compound & symmetry & theory & result \\
\hline
Li3MnVP2O8F2 & No. 2 & r2SCAN+U & electrons per atom (filled shells, O 2p) 5.1; band centre from the valence band top (filled shells, O 2p) -4.29 eV; electrons per atom (filled shells, F 2p) 5.7; band centre from the valence band top (filled shells, F 2p) -5.69 eV \\
Ti2LaBa2O7 & No. 139 & r2SCAN+U & states at the Fermi level per eV per atom of its element (Ba 5d) 0.009; states at the Fermi level per eV per atom of its element (La 5d) 0.037; states at the Fermi level per eV per atom of its element (La 4f) 0.028; states at the Fermi level per eV per atom of its element (Ti 3d) 0.42; states at the Fermi level per eV per atom of its element (O 2p) 0.020 \\
Ir4ZrHf2Mg & No. 166 & r²SCAN & mean Bader charge (Mg) 1.62 e; mean Bader charge (Hf) 1.82 e; mean Bader charge (Zr) 1.81 e; mean Bader charge (Ir) -1.76 e \\
SnV2Nb & No. 123 & r²SCAN & interband ε2 (3 eV) 20; interband ε2 (5 eV) 14 \\
TlHP2O7 & No. 14 & r²SCAN & shear modulus 23.8 GPa; Young's modulus 62.4 GPa; Poisson ratio 0.31; density 4.43 g/cm³; hydrostatic bulk modulus 53.1 GPa; universal anisotropy index 0.91 \\
GaSe2 & No. 2 & HSE06 & theoretical band gap 1.34 eV \\
AlZnCuNi & No. 216 & r²SCAN & interband ε2 (3 eV) 18; interband ε2 (5 eV) 11 \\
SnGa2BaSe6 & No. 15 & r2SCAN+rVV10 & nearest neighbours (Ga–Se) 2.37 Å; nearest neighbours (Sn–Se) 2.57 Å; nearest neighbours (Ba–Se) 3.23 Å \\
SnAuTe4 & No. 10 & r2SCAN+rVV10 & permittivity at 633 nm (ε1) 4.1; permittivity at 633 nm (ε2) 14 \\
NiSrP2 & No. 63 & r²SCAN & volume 17.5 Å³/atom \\
CoIn2 & P4/mmm & r²SCAN & plasma frequency 3.85 eV; rms Fermi velocity 3.54 ×10⁵ m/s; resistivity times mean free path 13.3 ×10⁻¹⁶ Ω m²; lowest plasma frequency 3.63 eV; highest plasma frequency 3.95 eV; resistivity times mean free path along best axis 12.4 ×10⁻¹⁶ Ω m² \\
ZnLa6Sb15 & No. 44 & r2SCAN+rVV10 & states at the Fermi level 0.27 per eV per atom \\
CrNiAgF6 & No. 163 & r2SCAN+U & mean Bader basin volume (Ag) 20.2 Å³; mean Bader basin volume (Ni) 9.0 Å³; mean Bader basin volume (Cr) 7.6 Å³; mean Bader basin volume (F) 14.1 Å³ \\
PtSc2Si & No. 11 & r²SCAN & states at the Fermi level per eV per atom of its element (Sc 3d) 0.19; states at the Fermi level per eV per atom of its element (Pt 5d) 0.058; states at the Fermi level per eV per atom of its element (Si 3p) 0.18 \\
Pt4IrRh3 & No. 12 & r²SCAN & mean interband ε2 from 800 to 2500 nm 72 \\
EuSc2O4 & Fd-3m & r²SCAN & electrons per atom (filled shells, Eu 5d) 1.0; band centre from the valence band top (filled shells, Eu 5d) -5.72 eV; electrons per atom (filled shells, Eu 4f) 6.8; band centre from the valence band top (filled shells, Eu 4f) -0.12 eV; electrons per atom (filled shells, Sc 3d) 1.2; band centre from the valence band top (filled shells, Sc 3d) -5.93 eV \\